Simulation summary

Q: What does PBEsol ΔSCF on HSE06 geometries give for an In atom (bonded to 6 O at 2.13 to 2.30 Å; 1.2 Å into the amorphous InGa3Zn2O8 from the interface) in a stack of amorphous InGa3Zn2O8 capped with amorphous Al2O3 (remark: atoms' shifts narrowly missed their lab check; one small model of the interface)?
A: The core-level In 3d binding-energy shift (relative to the mean line inside the amorphous InGa3Zn2O8) is -0.13 eV, the initial-state part of the In 3d shift (relative to the mean line inside the amorphous InGa3Zn2O8) is -0.24 eV and the final-state (screening) part of the In 3d shift (relative to the mean line inside the amorphous InGa3Zn2O8) is 0.11 eV.

Q: What does RPBE ΔSCF on r²SCAN+rVV10 geometries give for a Si atom (in C6H15NSi; bonded to 2 H and N, and to 3 W of the surface) of reacted SiH3(NiPr2) (split into C6H16NSi (on W) and H (on W)) on bare W(110) (coverage 0.88 per nm²) (remark: not checked against measurements; other products may be lower)?
A: The core-level Si 2p3/2 binding-energy shift (relative to Si bonded to 3 H and N in gaseous SiH3(NiPr2), after adding the adsorbate-free surface's work function) is -1.26 eV.

Q: What does r2SCAN meta-GGA give for a single O atom inserted into amorphous Ta50Si20N30 (mean over cells) (remark: not checked against measurements; a learned potential made the glass)?
A: The zero-point correction to the activation energy of permeation (from triplet O2 gas) is 0.02 eV.

Q: What does ωB97M-V//ωB97X-D3(BJ) give for gaseous MoCpF (name: (cyclopentadienyl)fluoromolybdenum)?
A: The Mo 4d share of the extra electron's orbital in the relaxed anion is 53 %, the Mo 5s share of the extra electron's orbital in the relaxed anion is 39 % and the root-mean-square radius of the extra electron's orbital in the relaxed anion is 1.9 Å.

Q: What does HSE06 on r²SCAN geometries give for an In atom (bonded to 5 O; 3.94 Å from the defect) at an O vacancy (charge +2; the missing O was bonded to 1 In and 3 Zn; nearest metals Zn at 2.0 Å, Zn at 2.0 Å, Zn at 2.3 Å, In at 2.7 Å and In at 3.3 Å) in non-crystalline In-Zn oxide of metal composition In:Zn = 2:1 (remark: such values missed their lab check, which had only other elements; a learned potential made the glass)?
A: The quadrupole coupling C_Q of ¹¹⁵In is -287 MHz.

Q: What does r2SCAN meta-GGA give for an ordered alloy with antimony at a site fraction x = 1/8 on the nitrogen sublattice of AlN (aluminium nitride) (space group P63mc, no. 186) (wurtzite structure, neutral Al8N7Sb cell of symmetry P3m1)?
A: The mean lattice constant a (of the host's cell) is 3.265 Å, the mean lattice constant c (of the host's cell) is 5.230 Å and the volume change per Sb atom (from the pure host) is 27.0 Å³.

Task: estimate the r²SCAN+rVV10 result for polar orthorhombic (Pca21) Hf0.5Zr0.5O2 with Sn on 6.25% of the cation sites and uncompensated vacancies on 3.12% of the O sites (stress-free, one quasi-random Hf15Zr15Sn2O62 cell, uniform polarization reversal with the polar and spacer layers swapping roles).
Answer: mean travel of the anions relative to the cations 0.535 Å and effective charge of an anion over its travel -1.97 e

Q: What does rev-vdW-DF2 give for atomic Cl adsorbed on bare Cu(110) (coverage 0.93 per nm²)?
A: The shortest bond from adsorbate Cl to surface Cu is 2.26 Å.